Simulation summary

Compound; Symmetry; Case; Method; Remark; Result
dicobalt hexacarbonyl tert-butylacetylene adsorbed on amorphous Al2O3 with 7.2 F per nm²; -; associative (non-dissociative) adsorption at 0.45 nm⁻²; r2SCAN+rVV10; "one small patch, and a learned potential made the glass; the surface is metastable, as it has a lower form"; "net Bader charge on the adsorbate 0.01 e; vacuum level shift on adsorption -0.39 eV"
Si3Ge (P-4m2) with a substitutional Pb concentration of 7.5×10²⁰/cm³ (2.08% of Si lattice sites); -; ordered alloy, neutral dopants (periodic supercell), site neighbored by 2 Si and 2 Ge, pristine r2SCAN lattice, site symmetry mm2, spin-orbit coupling excluded; r2SCAN meta-GGA; "not checked against measurements; another form is close in energy, and other methods may prefer it"; "energy of the conduction valley at 0.33 of the way from Γ to Z relative to the band edge (undoped host) 0.189 eV; change on doping in the energy of the conduction valley at 0.33 of the way from Γ to Z relative to the band edge -0.012 eV"
pristine Co(0001); -; N atom (bonded to N, and to 3 Co of the surface) of intact adsorbed N2O, areal coverage of 1.19 per square nanometer; PBEsol ΔSCF on r2SCAN+rVV10 geometries; "not checked against measurements; at best metastable, as a reacted form is lower"; core-level N 1s binding-energy shift (relative to N bonded to N in gaseous N2O, after adding the adsorbate-free surface's work function) -5.31 eV
non-crystalline InGaZnO4; -; "O atom (bonded to 3 In and 1 Zn; 3.11 Å from the defect) at an O vacancy holding one H (charge -1; as H on metal; the missing O was bonded to 1 In and 2 Ga; nearest metals Ga at 1.7 Å, Ga at 1.8 Å, In at 2.4 Å, Zn at 2.8 Å and Zn at 3.2 Å)"; LAK on r2SCAN geometries; "such values missed their lab check; a learned potential made the glass; metals trap two of the electrons, and in HSE06 such forms are almost never as stable as charge +1"; quadrupole coupling C_Q of ¹⁷O -2.42 MHz
a-InGaZnO (In:Ga:Zn = 3:1:2); -; "In atom (bonded to 6 O; 2.79 Å from the defect) at an O vacancy with one H 3.3 Å away (charge -1; as H on metal; the missing O was bonded to 3 In and 1 Zn; the metals nearest to the vacant site are In at 1.7 Å, In at 2.1 Å, In at 2.5 Å, In at 2.7 Å and Zn at 3.7 Å)"; LAK on r2SCAN geometries; "such values missed their lab check, which had only other elements; a learned potential made the glass; it may ionize in a larger cell; metals trap two of the electrons, and in HSE06 such forms are almost never as stable as charge +1"; quadrupole coupling C_Q of ¹¹⁵In -174 MHz
indium phosphide; -; Tc_In, lowest-energy configuration for each charge state; DD-r2SCAN; -; "transition level above valence band (+1/0) 0.45 eV; pressure coefficient of the transition level's height above the valence band (+1/0) -19 meV/GPa; pressure coefficient of the transition level's depth below the conduction band (+1/0) 107 meV/GPa"
lone Rh adatom on an octahedrally coordinated (1T) SnS2 monolayer; -; -; r2SCAN+rVV10; this method missed its lab check on metal adatoms; adsorption energy from the free atom (negative if bound) -4.638 eV
antipolar orthorhombic (Pbca) Hf0.5Zr0.5O2 with Sr on 3.12% of the cation sites and compensating vacancies on 1.56% of the O sites; -; clamped to the polar phase's (111) plane at +2% biaxial strain, in its own lowest orientation, one quasi-random Zr16Hf15SrO63 cell; r2SCAN+rVV10; not checked against measurements; "shortest edge of the pseudocubic cell 5.082 Å; middle edge of the pseudocubic cell 5.129 Å; longest edge of the pseudocubic cell 5.300 Å"
ligand redistribution ZrHCl3(g) + SiH4(g) → ZrH2Cl2(g) + SiH3Cl(g); -; -; PBE0-D3(BJ)//ωB97X-D3(BJ); "not checked against measurements; the saddle lies below the separated products"; activation enthalpy at 298 K (from separated reactants, singlet path) 84.7 kJ/mol
monoclinic zirconium dioxide; P21/c, No. 14; Ge_Zr-C_O complex, charge -1, spin 1/2, on the O site with 4 Zr at a mean 2.21 Å, about C1 symmetry, nucleus: C with 1 Ge at 1.91 Å and 3 Zr at 2.32 to 2.50 Å, part of the defect and with the most spin; PBEsol on HSE06 geometries; this charge is never the stable one; "isotropic ¹³C hyperfine coupling a 45.5 MHz; axial ¹³C hyperfine coupling b (A∥ = a + 2b) 55.8 MHz; net spin on the atom (in its Voronoi cell) 0.672 electrons"
a-InZnO (In:Zn = 5:1); -; O atom (neighbours In at 2.10 Å (which has 6 O), In at 2.15 Å (5 O), In at 2.29 Å (5 O), In at 2.42 Å (6 O)), quenched structure 5, no defects; r2SCAN meta-GGA; "not checked against measurements; a learned potential made the glass"; initial-state O 1s binding-energy shift (relative to its element's mean in the defect-free film) 0.35 eV
orthorhombic rhodium silicide; Pnma, No. 62; interstitial Br (Br_i) diffusion, in its stable configuration Br displaces Si and occupies its site, along [010], where diffusion is fastest; RPBE + harmonic transition-state theory on rescaled r2SCAN geometries and vibrations; "not checked against measurements; the lowest interstitial has a host atom off its site, which may take a high barrier to reach; the small cell strains the interstitial, raising its energy; the small cell strains the saddle, raising its energy; a lower path may have been missed; most of the impurity would be trapped at vacancies, so a measured diffusivity would be lower"; "log10 of the diffusivity in m²/s (100 °C) -31.1; log10 of the diffusivity in m²/s (400 °C) -20.4; log10 of the diffusivity in m²/s (800 °C) -15.4; activation energy of diffusion (Arrhenius slope at 400 °C) 1.78 eV; log10 of the diffusion prefactor D0 in m²/s (400 °C) -7.0"
magnesium oxide; -; V_Mg-F_O complex, charge +2, spin 3/2, about C2v symmetry, nucleus: O with 5 Mg at 2.14 to 2.25 Å, with the most spin, mean of 2 alike; HSE06 hybrid DFT; HSE06, which gave the structure, may spread the hole too far; "principal ¹⁷O hyperfine value (smallest in size) 22.7 MHz; principal ¹⁷O hyperfine value (middle in size) 23.6 MHz; principal ¹⁷O hyperfine value (largest in size) -90.5 MHz; core-polarization part of the isotropic ¹⁷O hyperfine coupling 32.1 MHz"
a-GaZnO (Ga:Zn = 1:1); -; "Zn atom (bonded to 4 O; 3.66 Å from the defect) at an O vacancy holding two H (charge +2; as one H on metal and a hydroxyl; the missing O was bonded to 2 Ga and 1 Zn; nearest metals Ga at 1.5 Å, Zn at 2.4 Å, Ga at 2.5 Å, Zn at 3.1 Å and Zn at 3.3 Å)"; LAK on r2SCAN geometries; "such values missed their lab check; a learned potential made the glass"; quadrupole coupling C_Q of ⁶⁷Zn 31.5 MHz
zinc oxide; -; Al_Zn-Ag_Zn complex, charge 0, C1 symmetry, local vibrational mode: the 3rd highest of 8; PBEsol at r2SCAN's lattice; its lab check passed, but had no case like this; harmonic wavenumber 658 cm-1
the reaction Al(CH3)3I* → Al(CH3)3* + I* on Al/Cu-terminated η2-CuAl(001) (axes b < c < a); -; -; optB88-vdW//rev-vdW-DF2; "the same calculation in rev-vdW-DF2 missed its lab check; only an estimate, as no saddle converged"; activation barrier from the adsorbed reactant 0.36 eV
cubic boron nitride; F-43m, No. 216; Mg_B, charge 0, spin 1/2, about C3v symmetry, nucleus: Mg with 4 N at 1.82 to 1.87 Å, part of the defect, 1.87 Å from the atom with the most spin; HSE06 hybrid DFT; the isotropic part lacks core polarization; "principal ²⁵Mg hyperfine value (smallest in size) 2.47 MHz; principal ²⁵Mg hyperfine value (middle in size) 13.3 MHz; principal ²⁵Mg hyperfine value (largest in size) 13.3 MHz"
SiHCl3 on the Si-terminated (112) surface of tetragonal WSi2 bearing 4.8 CH3 species per nm²; -; 1.24 nm² of surface per periodic cell; RPBE//rev-vdW-DF2; the same calculation in rev-vdW-DF2 missed its lab check on clean surfaces; "adsorption energy (negative if bound) 0.19 eV; change in adsorption energy from the clean surface (positive if weaker) -0.04 eV"
mixed OH/H termination of Si0.5Ge0.5(100), with OH on the dimer Si and H on the dimer Ge, on alternate sides of the row; -; etch step (*GeH)(*Si)2Si(OH) + HF(g) → (*GeH)(*Si)SiF(OH) + *SiH (HF breaking the Si-Si back bond), Si site with starting neighbours O 1.66 Å, Si 2.35 Å, Si 2.37 Å, Ge 2.47 Å, cell area 1.22 nm²; r2SCAN+rVV10; one random arrangement of the alloy; "length of the new Si-F bond in the product 1.60 Å; length of the new Si-H bond in the product 1.49 Å"
AlN(10-10) with one OH adsorbed at each top-layer Al site and one H at each top-layer N site; -; "Cl atom (bonded to Si; one of 4 alike) of intact adsorbed SiCl4, areal coverage of 1.08 per square nanometer"; r2SCAN ΔSCF on r2SCAN+rVV10 geometries; "its lab check passed, but had no case like this; the surface is metastable, as it has a lower form; at best metastable, as a reacted form is lower"; core-level Cl 2p3/2 binding energy (from the vacuum level of the adsorbate-free surface, calibrated to one measured line) 203.16 eV
O/Ru(0001) at θ = 1/4 ML, hcp hollow sites, (2×2); -; "band of the skeletal bend at C bonded to three C, Pt and Ru (mixed with the rock of CH2 bonded to C and Ru; Pt-C stretch of CH3 bonded to Pt; the 2nd highest in wavenumber of 4 such; one mode per cell) at the reacting site after the step Pt(MeCp)Me3 → C9H15Pt* + H* (Pt(MeCp)Me3 dissociates at a C-H bond of the ring's methyl), cell covering 1.0 square nanometres"; r2SCAN+rVV10; "not checked against measurements; the product may have lower forms"; infrared intensity (per cell, field normal to the surface) 21 km/mol
silicon; -; Se_Si-Ge_Si complex, total magnetic moment 0 μB for q = +2 and 1 μB for q = +1; r2SCAN + one-dimensional multiphonon theory with HSE06 coupling; "other routes probably dominate; such values missed their lab check badly, and real capture can be far faster"; direct multiphonon capture cross-section at 300 K (hole capture at charge +1) 2.4e-21 cm²
(CH3)3CNH2* → (CH3)3CNH* + H* on EtCp-precovered Mo(110) (2.3 EtCp/nm²); -; 1.75 nm² of surface per periodic cell; harmonic transition-state theory on RPBE//rev-vdW-DF2; "may be too fast, as any rise to the separated fragments isn't counted; the reactant is unbound in this method, so this means little"; "log10 of the forward rate constant in s⁻¹ (200 °C) 2.3; log10 of the forward rate constant in s⁻¹ (300 °C) 4.1; log10 of the forward rate constant in s⁻¹ (400 °C) 5.4"
alpha-quartz SiO2; P3221; As on Si's site next to Sn on Si's site, charge 0, spin 1/2, about C1 symmetry, nucleus: Si with 4 O at 1.61 to 1.62 Å, 3.15 Å from the atom with the most spin; DD-PBE0 on HSE06 geometries; "this charge is never the stable one; the isotropic part lacks core polarization"; "isotropic ²⁹Si hyperfine coupling a -18.8 MHz; axial ²⁹Si hyperfine coupling b (A∥ = a + 2b) -3.06 MHz"